Sb on Ga's site in zinc-blende GaSb [F-43m] (in its lowest form at each charge) was studied in HSE06 (remark: not checked against measurements), where its relaxation volume for q = +2, EF at the VBM equals 20.2 Å^3, its relaxation volume in charge state +2 with the Fermi level at the conduction band minimum equals 69.3 Å^3, its ∂E^f/∂ε_biax, (001) plane, tensile ε > 0, q = +2, EF = VBM equals -78 meV/% and its dE^f/dε under [110] uniaxial tension, charge state +2, EF = EV equals -38 meV/%. Within r2SCAN, interstitial palladium (Pdᵢ) diffusion in rutile GeO₂ [P4₂/mnm] (path: the lowest for long-range travel along one line, charge 0) (remark: a rival form or path lies close; not checked against measurements) is found to have a migration volume ΔVm = ∂Em/∂P of 1.4 Å^3, a dE_m/dε for in-plane biaxial strain, (001) plane (ε > 0 in tension) of -120 meV/%, a minimum strain derivative of the migration barrier over orientations, uniaxial stress along [100] (tensile strain positive) of -46 meV/% and a max. dE_m/dε over orientations (uniaxial stress ∥ [100], tensile ε > 0) of -18 meV/%. Within HSE06, the manganese interstitial in zinc-blende SiGe [F4̄3m] (an ordered alloy, charge +2, spin 5/2, about Td symmetry, nucleus: Si with 4 Ge at 2.40 Å, 6.07 Å from the atom with the most spin, mean of 12 alike) (remark: the isotropic part lacks core polarization) is found to have a ²⁹Si principal hyperfine coupling constant (smallest in magnitude) of -0.17 MHz, a median-magnitude eigenvalue of A(²⁹Si) of -0.18 MHz and a ²⁹Si HF tensor principal value Aii (largest in magnitude) of -0.66 MHz. Within optB88-vdW//rev-vdW-DF2, the reaction CoH(tmeda)Cl* → Co(tmeda)Cl* + H* on Co(0001) (tmeda: tetramethylethylenediamine) (remark: this method puts whole depositions too far uphill; a pose with a barely broken bond is lower) is found to have a surface reaction energy ΔE, each adsorbate in its own cell of 0.08 eV. Within G0W0@ωB97X-D3(BJ)//ωB97X-D3(BJ), gaseous SiBr2I2 (name: dibromodiiodosilane) is found to have a BE of occupied level 7 (levels counted from the highest, degeneracies grouped) of 13.4 eV, a BE of occupied level 8 (levels counted from the highest, degeneracies grouped) of 13.7 eV and a BE of occupied level 9 (levels counted from the highest, degeneracies grouped) of 16.9 eV. CO₂ on an initially clean (110) surface of GaAs (molecular adsorbate, areal density 0.74 nm⁻²) was studied in r2SCAN+rVV10, where its adsorption-induced deformation energy of the surface equals 0.01 eV, its deformation energy of the adsorbate equals 0.00 eV, its adsorbate-surface interaction energy E_int at the adsorbed geometry equals -0.33 eV, its nonlocal dispersion component of E_ads equals -0.15 eV, its change in zero-point vibrational energy on adsorption equals 0.01 eV and its largest harmonic wavenumber of the adsorbed species equals 2388 cm⁻¹. A pair made of the hydrogen interstitial and titanium on the hafnium site in zircon-type HfSiO₄ (most stable configuration of each charge state) was studied in r2SCAN (remark: the pair may not be bound; the supercell may bias an open shell's anisotropy; not checked against measurements), where its min eig(Pij), elastic dipole tensor, q = -2, EF − E_VBM = 0 (positive for expansion) equals -2.4 eV, its middle of the three eigenvalues of the elastic dipole P, charge state q = -2, Fermi level pinned at the VBM, P > 0 for expansion equals 4.4 eV and its P1 in the -2 charge state for EF = Ev (elastic dipole principal values ordered P1 ≥ P2 ≥ P3, positive for dilatation of the crystal) equals 13.8 eV. A neutral P atom on N's site in Al-adatom (2 × 2) structure of the clean AlN(0001) surface (simulation cell of area 1.00 nm²) was studied in HSE06-D3(BJ)//r2SCAN+rVV10 (remark: its k-points omit Γ, so the gap may be too wide), where its calculated thin-slab gap with surface states, P in the second layer from the top equals 1.52 eV, its E_HOMO − E_vac of the slab with P in the second atomic layer equals -4.33 eV and its vacuum-aligned LUMO of the slab with phosphorus in the second atomic layer equals -2.80 eV. Within HSE06 ΔSCF on r2SCAN+rVV10 geometries, an O atom (in CHO2; bonded to C, and to Ti of the surface; one of 2 alike) of the adsorbed product of the step OH* + HCOOH → O2CH* + H2O on (001)-oriented anatase TiO₂ after surface hydroxylation (4.7 × 10¹⁴ terminal OH groups/cm²) (surface coverage 0.78 nm⁻²) (remark: the real surface's full reconstruction is left out; the product may have lower forms) is found to have a binding energy Eb of the oxygen 1s level with respect to the vacuum level of the surface without adsorbates (calibrated to one measured line) of 538.16 eV and a ΔBE(O 1s) vs. the substrate peak of 2.41 eV. Within DLPNO-CCSD(T)/CBS//B3LYP-D4 plus ωB97M-V/SMD solvation, the Si-Si bond-breaking attack of NH₂O⁻(aq) on the SiH(SiH₃)F-SiH₃ cluster model of silicon (3 additional explicit H₂O, etchant at 1 mol L⁻¹, associative reaction path) (remark: this method missed its lab check; no saddle was found, so a constrained structure stands in for it) is found to have a free energy of the Si–O bond-forming transition state TS1 relative to the isolated reactants at 25 °C of 30.2 kJ/mol and a ΔG‡ of TS2 (Si–Si scission, 25 °C) measured from the separated reactants of 14.0 kJ/mol. Calcium on the zinc site in cubic ZnS was studied in DD-RSH-CAM (remark: a charge may not be stable; a further charge may be stable), where its most positive stable charge equals 2 e and its minimum stable charge state equals 0.00 e. ClF₃ on an initially clean (110) surface of InP (coverage 0.68 per nm², reacted: split into Cl (on In and P), 2 × F (on In) and F (on P), 3 Cl-F bonds opened) was studied in RPBE-D3//r2SCAN+rVV10 (remark: the same calculation in r2SCAN+rVV10 missed its lab check; other products may be lower), where its adsorption energy of the reacted state relative to the gas-phase molecule (negative if exothermic) equals -7.83 eV.